DFT results

Formula, System, Functional, Remark, Result
a-InGaZnO4 obtained at a quenching rate of 3 K ps⁻¹, "O atom (of a hydroxyl; neighbours In at 2.11 Å (which has 6 O), In at 2.14 Å (6 O); H at 0.980 Å; 0.98 Å from the defect) at interstitial H (charge +1; as a hydroxyl; nearest metals In at 2.6 Å, Zn at 2.6 Å, In at 2.6 Å, Ga at 2.7 Å and Zn at 2.9 Å)", HSE06 on r2SCAN geometries, "such values missed their lab check; a learned potential made the glass; includes a lasting rearrangement of the glass; the sign means little, as η is near 1", C_Q (e²qQ/h) of ¹⁷O 6.82 MHz; EFG asymmetry parameter η 0.70
amorphous In-Ga-Zn-O (In:Ga:Zn = 3:1:2), "O atom (bonded to 2 In and 1 Zn; to 2 In and 2 Zn without the defect; 3.08 Å from the defect) at an O vacancy (charge +2; the missing O was bonded to 2 In and 1 Ga; nearest metals In at 2.2 Å, In at 2.5 Å, Ga at 3.0 Å, Ga at 3.1 Å and In at 3.3 Å)", r²SCAN, "such values missed their lab check; a learned potential made the glass; includes a lasting rearrangement of the glass; the sign means little, as η is near 1", C_Q (e²qQ/h) of ¹⁷O -4.25 MHz; EFG asymmetry parameter η 0.92
amorphous In-Ga-Zn-O (In:Ga:Zn = 2:1:1), "O atom (bonded to 3 In; 3.83 Å from the defect) at interstitial H (charge -1; as a hydroxyl; nearest metals In at 2.6 Å, Zn at 2.6 Å, In at 2.6 Å, In at 2.6 Å and Zn at 2.7 Å)", r²SCAN, "such values missed their lab check; a learned potential made the glass; it may ionize in a larger cell; metals trap two of the electrons, and in HSE06 such forms are almost never as stable as charge +1", C_Q (e²qQ/h) of ¹⁷O 4.31 MHz; EFG asymmetry parameter η 0.25
amorphous In-Ga-Zn-O (In:Ga:Zn = 4:2:3), "O atom (bonded to 1 In, 1 Ga and 2 Zn; 2.70 Å from the defect) at interstitial H (charge -1; as H on metal; nearest metals In at 1.8 Å, In at 2.1 Å, Zn at 2.5 Å, Ga at 2.5 Å and Zn at 3.2 Å)", HSE06 on r2SCAN geometries, such values missed their lab check; a learned potential made the glass; usually not the lowest form at this charge, C_Q (e²qQ/h) of ¹⁷O -4.79 MHz
amorphous In-Ga-Zn-O (In:Ga:Zn = 5:1:6), "O atom (bonded to 2 In and 2 Zn at 2.02 to 2.20 Å), no defects, quench #4", LAK on r2SCAN geometries, such values missed their lab check; a learned potential made the glass, C_Q (e²qQ/h) of ¹⁷O -3.24 MHz
amorphous In-Ga-Zn oxide (In:Ga:Zn = 4:1:1), "O atom (bonded to 3 In and 1 Zn at 2.03 to 2.31 Å), defect-free, quenched sample 2", LAK on r2SCAN geometries, such values missed their lab check; a learned potential made the glass, C_Q (e²qQ/h) of ¹⁷O 2.64 MHz
amorphous In-Ga-Zn-O (In:Ga:Zn = 1:4:1), "O atom (bonded to 1 In, 1 Ga and 1 Zn; to 1 In, 1 Ga and 2 Zn without the defect; 3.90 Å from the defect) at interstitial H (charge +1; as a hydroxyl; nearest metals Ga at 2.5 Å, Zn at 2.5 Å, In at 3.0 Å, Ga at 3.4 Å and In at 3.4 Å)", r²SCAN, such values missed their lab check; a learned potential made the glass, C_Q (e²qQ/h) of ¹⁷O 5.34 MHz; EFG asymmetry parameter η 0.51
amorphous In-Ga-Zn oxide (In:Ga:Zn = 1:3:2), "O atom (bonded to 1 In and 2 Ga; 1.66 Å from the defect) at interstitial H (charge +1; as a hydroxyl; nearest metals Ga at 2.4 Å, Ga at 2.5 Å, Ga at 2.5 Å, Ga at 2.7 Å and In at 3.2 Å)", r²SCAN, "such values missed their lab check; a learned potential made the glass; the sign means little, as η is near 1", C_Q (e²qQ/h) of ¹⁷O 3.80 MHz; EFG asymmetry parameter η 0.98
non-crystalline Ga2O3, "O atom (bonded to 3 Ga; 2.76 Å from the defect) at an O vacancy holding one H (charge +1; as H on metal; the missing O was bonded to 4 Ga; nearest metals Ga at 1.8 Å, Ga at 2.1 Å, Ga at 2.2 Å, Ga at 2.3 Å and Ga at 3.4 Å)", HSE06 on r2SCAN geometries, such values missed their lab check; a learned potential made the glass, C_Q (e²qQ/h) of ¹⁷O 4.17 MHz
amorphous In-Ga-Zn-O (In:Ga:Zn = 2:2:1), "O atom (bonded to 2 In and 1 Ga; 3.73 Å from the defect) at interstitial H (charge +1; as a hydroxyl; nearest metals Ga at 2.4 Å, In at 2.6 Å, In at 2.7 Å, In at 3.0 Å and Ga at 3.3 Å)", HSE06 on r2SCAN geometries, such values missed their lab check; a learned potential made the glass; includes a lasting rearrangement of the glass, C_Q (e²qQ/h) of ¹⁷O 4.81 MHz
amorphous ternary oxide containing indium and gallium in a mole ratio of 1 to 1, "O atom (bonded to 2 In and 2 Ga at 1.94 to 2.34 Å), no defects, quench #2", HSE06 on r2SCAN geometries, such values missed their lab check; a learned potential made the glass, C_Q (e²qQ/h) of ¹⁷O 2.23 MHz
amorphous ternary oxide containing indium and zinc in a mole ratio of 2 to 1, "O atom (bonded to 2 In and 1 Zn at 1.95 to 2.11 Å), no defects, quench #2", LAK on r2SCAN geometries, such values missed their lab check; a learned potential made the glass, C_Q (e²qQ/h) of ¹⁷O 3.97 MHz